orthorhombic Ti2TaPt5 in No. 72
functional: r2SCAN meta-GGA
net magnetization: 0.0 μ_B/atom

triclinic Ga11TiSe30 in No. 1
functional: r²SCAN+rVV10
bulk modulus K: 21 GPa

orthorhombic Zr3SiC in No. 63
functional: r2SCAN meta-GGA
volume per atom: 17 Å³ per atom

Pb7CdZr4Ti4O24 in Fmm2
functional: r²SCANh
volume per atom: 13 Å³ per atom